At the rVV10 level, Zr₃S₂SeTe₃ (space group R3) shows a lowest optical phonon at the zone centre (negative if imaginary) of 69.10 cm⁻¹.

According to DFT (r2SCAN), Zn₅S₄Te (space group P3m1) (uniaxial strain ε = -3% along [11̄00]) has a lowest optical phonon at the zone centre (negative if imaginary) of 22.64 cm⁻¹.

At the DFT (PBEsol) level, K₂HgSnSe₄ (space group I4̄2m) (+3% (001) biaxial strain, out-of-plane dimension fixed) shows a lowest optical phonon at the zone centre (negative if imaginary) of 36.39 cm⁻¹.

According to DFT (PBEsol), SnPbYI₇ (space group Cm) has a lowest optical phonon at the zone centre (negative if imaginary) of 14.34 cm⁻¹, a mean electronic relative permittivity of 6.462 and a long-wavelength refractive index (mean over directions) of 2.542.

At the DFT (PBEsol) level, LaNiPdAs2 (space group I-4m2) (+1.5% biaxial strain in the (110) plane) shows a lowest optical phonon at the zone centre (negative if imaginary) of -38.60 cm⁻¹.

At the DFT (r2SCAN) level, PtNi (space group R3̄m) (under biaxial strain of +0.5% in the (112̄0) plane) shows a lowest optical phonon at the zone centre (negative if imaginary) of 127.0 cm⁻¹.

According to DFT (PBEsol), ScAlN₂ (space group C2/m) has a lowest optical phonon at the zone centre (negative if imaginary) of 210.4 cm⁻¹.

According to PET-OMat-S (machine-learned potential), Ca₂Li₃Ga (space group Cm) has a lowest optical phonon at the zone centre (negative if imaginary) of 83.97 cm⁻¹.

At the DFT (PBEsol) level, Sr6AlFeO2 (space group Fm-3m) (-1.5% uniaxial strain along [111], other dimensions held) shows a lowest optical phonon at the zone centre (negative if imaginary) of -37.98 cm⁻¹.

At the DFT (PBEsol) level, AgAlSiSe₄ (space group I4̄) (uniaxial strain ε = +2% along [001]) shows a lowest optical phonon at the zone centre (negative if imaginary) of 52.39 cm⁻¹, a mean electronic relative permittivity of 7.591, a long-wavelength refractive index (mean over directions) of 2.755 and a birefringence (extraordinary less ordinary index) of -0.016.

At the DFT (PBEsol) level, NiCu₂ (space group I4/mmm) (uniaxial strain ε = -1.6% along [110]) shows a lowest optical phonon at the zone centre (negative if imaginary) of 157.8 cm⁻¹.

According to rVV10, PNO₂F₆ (space group Cmmm) (P = 2 GPa) has a lowest optical phonon at the zone centre (negative if imaginary) of 10.82 cm⁻¹.